Calculated properties

When the (0 0 1) face of Zr2GeSi3 (#12) (7.4 Å thick film) is calculated with PBE, the workfunction is 4.23 eV.

When Pd6SiGe2 (#174) is calculated with MACE-MPA-0 (machine-learned potential), the modulus of rigidity (Hill average) is 41.82 GPa, the Young's modulus E in the Hill approximation is 114.6 GPa, the maximum zone-centre vibrational frequency of the computational cell is 300.9 cm⁻¹ and the enthalpy of mixing ΔH_mix from the P-62m end members Pd2Si and Pd2Ge is 5.317 meV/atom.

When TaTe2 (P63/mmc) is calculated with optB88-vdW, the electronic DOS in a window of about ±0.4 eV centered on the Fermi energy is 0.678 states/eV per atom.

When a neutral sodium-site vacancy (site 3 of 3) in Na5ReO6 (#12) (calculated in a cell of 36 atoms) is calculated with PBE, the avg. 1NN radial relaxation around the defect (+ outward, − inward) is 0.086 angstrom and the maximum host-atom displacement is 0.108 angstrom.